DFT results

Calculations on CuCo2O4 (copper cobaltite) [R3m, rhombohedral] with r2SCAN yield an energy of formation of -1.14 eV/atom.

Calculations on CoKO2 [P4_12_12, tetragonal] with r2SCAN yield an energy of formation of -1.45 eV/atom.

Calculations on LiCrVF6 [P-31c] with r2SCAN+U yield a net moment of 0.67 μB/atom.

With r2SCAN, we obtain for CSn3Ti5 [P6_3/mcm, hexagonal] a volume of 17.0 Å³/atom.

Calculations on I2Ra2S [P-3m1, trigonal] with r2SCAN yield an energy of formation of -2.05 eV/atom.

With r2SCAN, we obtain for Bi4Ni3Pr3 [I-43d, cubic] a bulk modulus of 74 GPa.

With HSE06, we obtain for H10Na6Pt3 [Fmmm, orthorhombic] a theoretical band gap of 1.20 eV.

Calculations on F4PdTl2 [P4/mmm, tetragonal] with r2SCAN+rVV10 yield a density of 7.07 g/cm³ and a cohesive energy of 3.52 eV/atom.

Calculations on As2SrTc2 [I4/mmm, tetragonal] with r2SCAN+rVV10 yield an energy of formation of -0.57 eV/atom.

With r2SCAN, we obtain for GdH4Rh5 [P1, triclinic] a density of 9.92 g/cm³, a cohesive energy of 4.29 eV/atom and a states at Fermi level of 0.55 per eV per atom.

Calculations on CsHgLaS3 [Cmcm, orthorhombic] (start: HSE06) with derived from G₀W₀@HSE06 yield a widening of HSE06's gap by G0W0 of 0.58 eV.

Calculations on BeMnPt [P-62m, hexagonal] with r2SCAN yield a volume of 12.8 Å³/atom.